Computed values

LDA predicts that HgFe5 [Cmmm, orthorhombic] has a DOS near EF (about ±0.2 eV) of 0.900 states/eV per atom, a spin polarization near EF of -25.01 % and a largest on-site spin moment of 2.397 μ_B.
PBEsol gives Pd3MoSi5 [P3m1, trigonal] a DOS near EF (about ±0.2 eV) of 0.465 states/eV per atom.
r2SCAN gives Ti3MoN4 [R-3m] (+3% biaxial strain in the (0001) plane, other dimensions held) a DOS near EF (about ±0.2 eV) of 0.504 states/eV per atom, an energy relative to the unstrained structure of 34.10 meV per atom and an average in-plane stress (tensile positive) of 18.16 GPa.
OFR2 gives Al5Co [P4/mmm, tetragonal] a DOS near EF (about ±0.2 eV) of 0.401 states/eV per atom.
PBEsol predicts that MgSmPO [R-3m, rhombohedral] has a DOS near EF (about ±0.2 eV) of 2.056 states/eV per atom, a spin polarization near EF of 99.30 % and a largest on-site spin moment of 5.111 μ_B.
HSE03 predicts that Cu2YBaGe2 [P-3m1, trigonal] has a DOS near EF (about ±0.2 eV) of 0.385 states/eV per atom.
r2SCAN gives MoHf8 [I4/mmm, tetragonal] (lattice parameters set to Ta8Mo values) a DOS near EF (about ±0.2 eV) of 1.194 states/eV per atom.
rVV10 predicts that Nb3CN2 [Immm] has a DOS near EF (about ±0.2 eV) of 0.372 states/eV per atom.
HSEsol+SOC predicts that AlGaCuAu [F-43m, cubic] (lattice parameters set to NiCuGaAl values) has a DOS near EF (about ±0.2 eV) of 0.228 states/eV per atom and an average electron speed at the Fermi level of 7.691 10⁵ m/s.
LDA predicts that AgCu4Pd [F-43m, cubic] has a DOS near EF (about ±0.2 eV) of 0.390 states/eV per atom.
HSE06 predicts that Zn2Pd2Co2ZrHf [P-4m2, tetragonal] has a DOS near EF (about ±0.2 eV) of 0.426 states/eV per atom.
LAK predicts that BiOsSr2O6 [R-3, rhombohedral] (remark: doubtful: the run may have ended in a false, metastable or unconverged electronic or spin state) has a DOS near EF (about ±0.2 eV) of 0.841 states/eV per atom and a largest on-site spin moment of 0.000 μ_B.